[B2GP-PLYP-D3(BJ)//ωB97X-D3(BJ)] the gas-phase dissociative ionization e⁻ + SiCl2(NMe2)2 → SiCl(NMe2)2 + Cl⁺ + 2 e⁻ (remark: not checked against measurements): thermochemical threshold energy at 0 K = 17.76 eV
[ωB97M-V//ωB97X-D3(BJ)] the gas-phase dissociative ionization e⁻ + SiHEt3 → SiEt3⁺ + H + 2 e⁻ (remark: not checked against measurements): thermochemical threshold energy at 0 K = 9.89 eV